At the GGA-PBEsol level, a (11-20)-oriented CaCdF4 surface (space group No. 166) (5.7 Å film) shows a valence band maximum below the vacuum level of 6.72 eV.
At the PET-OMAD-S (machine-learned potential) level, a neutral Ge vacancy (site 3 of 7) in PbGe7 (space group P3m1) (32-atom cell, Pb-rich) shows a formation energy of 0.07 eV.
At the GGA-PBEsol level, the point defect V_Al[0] in YPdAl (space group No. 157) (27-atom cell) shows a DOS within ~0.4 eV of EF of 0.665 states/eV per atom.
At the LDA level, a (11-20)-oriented Al2NP surface (space group No. 156) (6.9 Å film) shows a mean distance to the closest neighbouring atom of 1.952 Å, a film thickness (nucleus to nucleus) of 6.318 Å and a shortest interatomic distance of 1.800 Å.